First-principles data

- initially clean (101̄0) surface of GaN after 1.0 N per nm² have each been replaced by 3 Cl, 0.99 nm² slab cell: r²SCAN+rVV10 valence-band maximum (VBM) of the upper half-slab on the absolute vacuum scale -7.07 eV, conduction band minimum of the slab's upper half relative to vacuum -4.99 eV
- amorphous Hf0.5Zr0.5O2 on amorphous SiO2, Zr atom (bonded to 7 O at 2.03 to 2.80 Å; 4.9 Å into the amorphous Hf0.5Zr0.5O2 from the interface) in a stack: r²SCAN ΔSCF on HSE06 geometries (remark: atoms' shifts narrowly missed their lab check; one small model of the interface) Zr 3d XPS peak shift towards higher binding energy from the average position inside the amorphous Hf₀.₅Zr₀.₅O₂ -0.24 eV